## TaFeGe [Pnma], (100) surface, ending in Ta over Fe
r2SCAN results
local moment on the iron atoms nearest the surface: 2.28 Bohr magnetons